Simulation summary

Formula; System; Functional; Remark; Result
vitreous Al2O3; reaction Al-O + H2 → Al-H + H-O of one molecule with one Al-O bond, at the top of the reaction barrier for one typical 1.79 Å bond, first shell of the attacked Al: 5 O, of the leaving O: 3 Al at 121° and 129° to the bond; r2SCAN+rVV10; "a learned potential made the glass; the attacked bond doesn't fully break; a higher saddle may lie on the way"; "Bader charge of the attacked Al 2.48 e; Bader charge of the leaving O -1.56 e; Bader charge of the molecule's attacking H -0.73 e; Bader charge of the transferred H 0.63 e"
V_O–2F complex near the interface of a-HfO2 on a-InGaZnO4; a-InGaZnO4 side of interface 1, d = 2.4 Å; HSE06; "one site in one model; includes a wider rearrangement of the stack; a lower structure may be missing; not checked against measurements"; "binding energy (positive if bound) relative to 2 free F atoms (Fermi level at the VBM of amorphous InGaZnO4) 2.91 eV; binding energy (positive if bound) relative to 2 free F atoms (Fermi level at mid-gap of amorphous InGaZnO4) 5.53 eV; binding energy (positive if bound) relative to 2 free F atoms (Fermi level at the CBM of amorphous InGaZnO4) 8.15 eV"
gaseous CH2; name: methylene; ωB97M-V//ωB97X-D3(BJ); -; "C 2p share of the extra electron's orbital in the relaxed anion 96 %; root-mean-square radius of the extra electron's orbital in the relaxed anion 1.5 Å"
the reaction Al(CH3CH(CH2)CH3)(acac)* → Al(CH3CH(CH2)CH3)* + acac* on Al/Ni-terminated NiAl(110); acac: acetylacetonate; RPBE//rev-vdW-DF2; DFT didn't follow the whole path; activation barrier from the adsorbed reactant 1.07 eV